Q: What does DFT (PBEsol) give for the tetragonal SrMgZnGe2(100) surface in I-4m2, No. 119 (6.6 Å slab) (remark: doubtful)?
A: The density of states N(E) averaged over approximately E_F ± 0.2 eV is 0.480 states/eV per atom.

Q: What does HSE06 hybrid DFT give for the (010) surface of Pd5Ag in Cmmm (11.7 Å film)?
A: The density of states N(E) averaged over approximately E_F ± 0.2 eV is 0.876 states/eV per atom.

Q: What does DFT (PBEsol) give for the (001) surface of TiTa2W2Mo4 in C2/m (13.4 Å film)?
A: The density of states N(E) averaged over approximately E_F ± 0.2 eV is 0.665 states/eV per atom.

Q: What does DFT (PBEsol) give for the tetragonal Rh5Zn(101) surface in P4/mmm, No. 123 (13.1 Å slab)?
A: The density of states N(E) averaged over approximately E_F ± 0.2 eV is 1.395 states/eV per atom.

Task: estimate the DFT (PBEsol) result for a film, in (100) orientation, of Rb2NaMnF6 (thickness ≈ 12 Å, Br substituted for the outermost F).
Answer: density of states N(E) averaged over approximately E_F ± 0.2 eV 0.171 states/eV per atom, spin polarization near E_F 77.41 % and largest on-site spin moment 3.716 Bohr magnetons

Q: What does HSE06 hybrid DFT give for the orthorhombic KAu3Sn3(010) surface in Pmmn, No. 59 (11.5 Å slab)?
A: The density of states N(E) averaged over approximately E_F ± 0.2 eV is 0.319 states/eV per atom.

Q: What does r2SCAN meta-GGA give for the tetragonal Rh5NiAl4(110) surface in P4/mmm, No. 123 (4.2 Å slab) (remark: doubtful)?
A: The density of states N(E) averaged over approximately E_F ± 0.2 eV is 0.572 states/eV per atom and the spin polarization near E_F is -23.79 %.

Task: estimate the HLE17 result for a film, in (110) orientation, of RhPt4 (slab thickness ca. 9 Å, Miller indices {210} referred to the underlying cubic lattice).
Answer: density of states N(E) averaged over approximately E_F ± 0.2 eV 1.741 states/eV per atom